crystal & symmetry & functional & shear modulus [GPa] & Young's modulus [GPa] & Poisson ratio & density [g/cm³] & hydrostatic bulk modulus [GPa] & universal anisotropy index \\
\hline
Sr$_2$Ni$_3$ & P$\bar{3}$m1 & r2SCAN+rVV10 & 18.2 & 47.6 & 0.31 & 4.74 & 37.2 & 8.5 \\
Li4SrN2 & I41/amd & r²SCAN & 30.5 & 77.6 & 0.27 & 2.46 & 56.8 & 1.5 \\
C8H8N6NiS2 & P21/c & r2SCAN+rVV10 & 8.6 & 21.9 & 0.27 & 1.89 & 15.4 & 1.4 \\
LaMg2Al2 & I4/mmm & r²SCAN & 40.3 & 97.1 & 0.20 & 3.31 & 54.6 & 0.30 \\
Pt$_2$Cu$_3$Au$_2$ & C2/m & r²SCAN & 44.1 & 123 & 0.39 & 16 & 181 & 1.3 \\
C$_8$H$_4$N$_2$O$_2$ & P2$_1$/c & r2SCAN+rVV10 & 8.4 & 21.6 & 0.29 & 1.71 & 15.1 & 1.8 \\
BaLaMn2O6 & P4/mmm & r2SCAN+U & 104 & 260 & 0.25 & 6.69 & 174 & 0.11 \\
Cu$_{2}$HgS$_{2}$SnTe$_{2}$ & C2, monoclinic & r2SCAN+rVV10 & 21.7 & 58.3 & 0.34 & 6.33 & 61.3 & 0.85 \\